Crystal, Symmetry, Functional, Formation energy [eV/atom]
LuAl₂GaN₄, "Cmmm, no. 65", DFT-PBEsol, -1.04